formula, space group, system, functional, density of electronic states g(E) within roughly 0.2 eV on either side of the Fermi level [states/eV per atom]
AgPd2Sc4 (0001), R-3m, t_film = 22.2 Å, MGGAC, 0.841